Simulation summary

[r2SCAN+rVV10] clean (0001) face of α-phase Al2O3, band of the skeletal bend at Al bonded to six O (mixed with the Hf-O stretch of O bonded to three Al and Hf; antisymmetric Al-O stretch of O bonded to three Al and Hf; one mode per cell) at the reacting site after the step HfCl4 → HfCl3* + Cl*, 1.4 nm² cell (remark: the product may have lower forms): relative contribution of the named vibration to the band = 27 %
[r2SCAN+rVV10] amorphous SiO2 surface carrying 4.1 × 10¹⁴ OH/cm², band of the torsion of CH3 bonded to N (mixed with the skeletal bend at Si bonded to two C, N and O; skeletal bend at Si bonded to four O; 2 modes per cell) at the reacting site after the step O-H* + SiMe3(NMe2) → O-SiMe2(NMe2)* + CH4, 1.5 nm² cell (remark: one small patch, and a learned potential made the glass; noisy force constants; the product may have lower forms; less sure, as it couples to atoms that were held): relative contribution of the named vibration to the band = 40 %
[r2SCAN+rVV10] (2×1) Si(001) with H termination everywhere else, band of the bend of SiH bonded to Cl and two Si (mixed with the wag of SiH2 bonded to two Si; the lower in wavenumber of 2 such; one mode per cell) at the reacting site before the step Cl* + H* → HCl(g) (with one atom from each of two neighbouring top atoms that aren't dimerised (SiH-Cl and SiH-H); each site atom also has an outer H), 2.4 nm² cell: relative contribution of the named vibration to the band = 62 %
[r2SCAN+rVV10] AlN(0001) with a full mixed monolayer on the first-layer Al atoms (75% NH2, 25% NH3), band of the rock of NH2 bonded to Al (the 3rd highest in wavenumber of 3 such; 2 modes per cell), 1.0 nm² cell (remark: the slab has an unscreened polarization field): relative contribution of the named vibration to the band = 65 %
[r2SCAN+rVV10] β-Si3N4(0001) with surface densities of 6.0 nm⁻² for NH2 and 6.0 nm⁻² for NH, band of the wag of CH2 bonded to two C (one mode per cell) at the reacting site after the step N-H* + Si(nPr)Cl3 → N-Si(nPr)Cl2* + HCl, 1.5 nm² cell (remark: the product may have lower forms): relative contribution of the named vibration to the band = 64 %
[r2SCAN+rVV10] hydroxyl-terminated monoclinic HfO2(-111) with 2.3 terminal and 2.3 bridged OH per nm², band of the skeletal bend at C bonded to Mo and O (mixed with the skeletal bend at Mo bonded to five C and O; skeletal bend at O bonded to C and Hf; the highest in wavenumber of 3 such; 2 modes per cell) at the reacting site after the step Mo(CO)6 → Mo(CO)5* + CO, 1.3 nm² cell (remark: the product may have lower forms): relative contribution of the named vibration to the band = 41 %
[r2SCAN+rVV10] bare Ru(0001), band of the antisymmetric deformation of CH3 bonded to N (mixed with the umbrella of CH3 bonded to N; the higher in wavenumber of 2 such; 15 modes per cell) at the reacting site after the step Hf(NMe2)4 → Hf(NMe2)3* + NMe2*, 1.0 nm² cell (remark: the product may have lower forms): relative contribution of the named vibration to the band = 78 %
[r2SCAN+rVV10] GaN(0001), with OH on three in four of the top Ga atoms and H2O on the rest, band of the wag of OH2 bonded to Ga (mixed with the bend of OH bonded to Ga; the lower in wavenumber of 2 such; one mode per cell), 1.0 nm² cell (remark: the slab has an unscreened polarization field): relative contribution of the named vibration to the band = 61 %